Crystal & Space group & Case & Theory & Remark & Result \\
\hline
a-Al2O3 (7.2 F/nm²) & - & F atom (in a molecule with no bond to the surface; bonded to Cl; one of 2 alike) of intact adsorbed ClF3, θ = 0.90 nm⁻² & HSE06 ΔSCF on r2SCAN+rVV10 geometries & not checked against measurements; one small patch, and a learned potential made the glass; the surface is metastable, as it has a lower form; partly dissociated, with a bond stretched by over 18%; a bond of the surface opens; less sure, as electrons probably drifted into a level that the hole pulls down & ΔBE F 1s vs. gaseous ClF3 reference averaged over 2 F atoms bonded to Cl 0.60 eV \\
clean GaN(10-10) & - & F atom (bonded to W; F-W 1.95 Å; one of 2 alike) of intact adsorbed WF6, θ = 1.01 nm⁻² & r2SCAN ΔSCF on r2SCAN+rVV10 geometries & not checked against measurements; partly dissociated, with a bond stretched by over 18%; less sure, as electrons probably drifted into a level that the hole pulls down & ΔBE(F 1s) vs. F bonded to W in WF6(g) -3.62 eV; final-state relaxation contribution to the F 1s chemical shift from fluorine bonded to tungsten in the free WF6 molecule -1.76 eV \\
baddeleyite-type HfO2 & - & O-site F neighboring O-site S, charge -1, on the O site with 3 Hf at 2.04 to 2.14 Å, atom: F with 3 Hf at 2.12 to 2.36 Å, 5 O at 2.47 to 2.68 Å and 1 S at 2.65 Å, part of the defect & HSE06 ΔSCF on r2SCAN geometries & such values missed their lab check, which had only other elements & F 1s core-level shift with respect to F_O in the +1 charge state -1.32 eV \\
ordered Hf0.5Zr0.5O2 & Pc & O-site F neighboring Hf-site Y, polar orthorhombic phase, Hf and Zr in alternate (001) planes, charge 0, on the O site with 2 Hf at 2.04 to 2.13 Å and 1 Zr at 2.17 Å, atom: F with 1 Y at 2.20 Å, 1 Hf at 2.22 Å, 1 Zr at 2.22 Å and 6 O at 2.41 to 2.77 Å, part of the defect & PBEsol ΔSCF on r2SCAN geometries & such values missed their lab check, which had only other elements & F 1s core-level shift with respect to F_O in the +1 charge state -0.15 eV \\
monoclinic ZrO2 & P2_1/c & Zr-site Ca neighboring O-site F, charge -1, on the O site with 3 Zr at 2.05 to 2.16 Å, atom: F with 2 Zr at 2.11 to 2.24 Å, 1 Ca at 2.24 Å and 2 O at 2.50 to 2.63 Å, part of the defect & r2SCAN ΔSCF & such values missed their lab check, which had only other elements & F 1s core-level shift with respect to F_O in the +1 charge state -0.72 eV; initial-state contribution to the F 1s core-level shift relative to substitutional F on the O site in charge state +1 -0.80 eV; final-state screening term in ΔE_B(F 1s) relative to F_O(q = +1) 0.08 eV \\
O-terminated TiN(111) (1 ML of O on the sites of the next N layer, with H on one third of the O atoms) & - & F atom (in C4HF5, which has no bond to the surface; bonded to C; F-C 1.32 Å; one of 4 alike) of reacted hexafluorobutadiene (split into C4HF5 (with H from the slab, with no bond to the surface) and HF (with H from the slab, with no bond to the surface)), θ = 1.08 nm⁻² & PBEsol ΔSCF on r2SCAN+rVV10 geometries & not checked against measurements; an idealized termination; other products may be lower & ΔE_B(F 1s) + Φ(adsorbate-free surface), relative to gaseous C4F6 F bonded to C at 1.31 Å -3.64 eV \\
clean InP(110) & - & F atom (bonded to 2 In of the surface; one of 2 alike) of reacted ClF3 (split into Cl (on In and P), 2 × F (on In) and F (on P)), θ = 0.68 nm⁻² & PBEsol ΔSCF on r2SCAN+rVV10 geometries & not checked against measurements; other products may be lower & ΔBE F 1s vs. gaseous ClF3 reference averaged over 3 F atoms bonded to Cl -4.27 eV \\
bare wurtzite ZnO(10-10) & - & F atom (in F5Mo; bonded to Mo; F-Mo 1.85 Å; one of 2 alike) of reacted MoF6 (split into F5MoO (with O from the slab, on Zn) and F (on Zn)), coverage 0.75 per nm² & r2SCAN ΔSCF on r2SCAN+rVV10 geometries & not checked against measurements; other products may be lower; less sure, as electrons probably drifted into a level that the hole pulls down & ΔBE(F 1s) vs. F bonded to Mo in MoF6(g) -2.61 eV; final-state relaxation contribution to the F 1s chemical shift from fluorine bonded to molybdenum in the free MoF6 molecule -0.99 eV \\
bare TiO2 anatase (101) surface & - & F atom (bonded to Cl) of intact adsorbed ClF3, θ = 0.86 nm⁻² & r2SCAN ΔSCF on r2SCAN+rVV10 geometries & not checked against measurements; at best metastable, as a reacted form is lower; less sure, as electrons probably drifted into a level that the hole pulls down & F 1s core-level shift relative to F bonded to Cl in gas-phase ClF3 (heavy-atom neighbor at 1.61 Å) -4.03 eV; final-state (screening) part of the F 1s shift (relative to F bonded to Cl in gaseous ClF3, 1.61 Å from its heavy neighbour) -2.69 eV \\
α-cristobalite SiO2(101) surface with 4.9 single silanol groups per nm² & - & F atom (bonded to Ta; F-Ta 1.84 Å) of intact adsorbed TaF5, θ = 0.61 nm⁻² & PBEsol ΔSCF on r2SCAN+rVV10 geometries & not checked against measurements & ΔBE F 1s vs. gaseous TaF5 reference averaged over 5 F atoms bonded to Ta -0.85 eV \\
MgO & - & O-site F neighboring O-site N, charge 0, atom: F with 6 Mg at 2.14 to 2.28 Å, part of the defect & HSE06 ΔSCF on r2SCAN geometries & such values missed their lab check, which had only other elements & F 1s core-level shift with respect to F_O in the +1 charge state -0.55 eV \\
4H-SiC & - & Si-site As neighboring F in an interstitial position, 4H polytype, charge 0, on the Si site with 4 C at 1.88 to 1.89 Å, atom: F with 3 Si at 1.87 to 1.90 Å and 6 C at 2.26 to 2.31 Å, part of the defect & r2SCAN ΔSCF & such values missed their lab check, which had only other elements & F 1s core-level shift with respect to F_C in the +1 charge state -2.38 eV; initial-state contribution to the F 1s core-level shift relative to substitutional F on the C site in charge state +1 -2.47 eV; final-state screening term in ΔE_B(F 1s) relative to F_C(q = +1) 0.09 eV \\
bare (110)-oriented tungsten surface & - & F atom (bonded to B, and to W of the surface; one of 3 alike) of intact adsorbed BF3, θ = 0.88 nm⁻² & RPBE ΔSCF on r2SCAN+rVV10 geometries & not checked against measurements & BE(F 1s) + Φ(adsorbate-free surface) − BE(F 1s, F bonded to B in BF3 gas) -3.89 eV \\
clean NiSi(010) (Pnma setting, b the shortest axis) & - & F atom (in C4F5; bonded to C; F-C 1.42 Å; one of 4 alike) of reacted hexafluorobutadiene (split into C4F5 (on Ni and Si) and F (on Si)), θ = 0.89 nm⁻² & PBEsol ΔSCF on r2SCAN+rVV10 geometries & not checked against measurements; the thin slab distorts; the surface is metastable, as it has a lower form; other products may be lower & ΔE_B(F 1s) + Φ(adsorbate-free surface), relative to gaseous C4F6 F bonded to C at 1.31 Å -4.24 eV \\